compound	symmetry	theory	result
SrAg2SnF8	P2/m	r2SCAN	principal component of the electric field gradient at the silver site 9.23 ×10²¹ V/m²; η_Q(Ag) 0.03; principal component of the electric field gradient at the strontium site -7.68 ×10²¹ V/m²; η_Q(Sr) 0.38; Sr quadrupolar coupling magnitude 56.6 MHz; position of the highest-frequency peak in the strontium NQR spectrum 9.32 MHz
triclinic copper(II) tantalate	P-1	r²SCAN+U	principal component of the electric field gradient at the copper site -14.5 ×10²¹ V/m²; η_Q(Cu) 0.10; Cu quadrupolar coupling magnitude 77.2 MHz; position of the highest-frequency peak in the copper NQR spectrum 38.6 MHz; principal component of the electric field gradient at the tantalum site -22.2 ×10²¹ V/m²; η_Q(Ta) 0.79
monoclinic C1 Cs1 N2 Rb1	Cm	r2SCAN	principal component of the electric field gradient at the cesium site 3.58 ×10²¹ V/m²; η_Q(Cs) 0.53; Cs quadrupolar coupling magnitude 0.297 MHz; position of the highest-frequency peak in the cesium NQR spectrum 0.062 MHz; principal component of the electric field gradient at the rubidium site 1.92 ×10²¹ V/m²; η_Q(Rb) 0.60
cubic Ir7 Mg1	Fm-3m	r2SCAN	principal component of the electric field gradient at the magnesium site 0.00 ×10²¹ V/m²
hexagonal Ba3 Sr1	P-6m2	r2SCAN	principal component of the electric field gradient at the strontium site 0.45 ×10²¹ V/m²; η_Q(Sr) 0.00; Sr quadrupolar coupling magnitude 3.34 MHz; position of the highest-frequency peak in the strontium NQR spectrum 0.557 MHz
double perovskite Ba2CdWO6	Fm-3m	r2SCAN	principal component of the electric field gradient at the barium site 0.00 ×10²¹ V/m²; principal component of the electric field gradient at the cadmium site 0.00 ×10²¹ V/m²; principal component of the electric field gradient at the tungsten site 0.00 ×10²¹ V/m²; principal component of the electric field gradient at the oxygen site 2.44 ×10²¹ V/m²; η_Q(O) 0.00; O quadrupolar coupling magnitude 1.51 MHz
orthorhombic antiperovskite Ca3GeO	Pnma	r2SCAN	principal component of the electric field gradient at the germanium site -1.72 ×10²¹ V/m²; η_Q(Ge) 0.80; Ge quadrupolar coupling magnitude 8.16 MHz; position of the highest-frequency peak in the germanium NQR spectrum 1.29 MHz; principal component of the electric field gradient at the oxygen site 0.062 ×10²¹ V/m²; η_Q(O) 0.87
SnGeTe2	R-3m	r²SCAN+rVV10	principal component of the electric field gradient at the tellurium site 0.00 ×10²¹ V/m²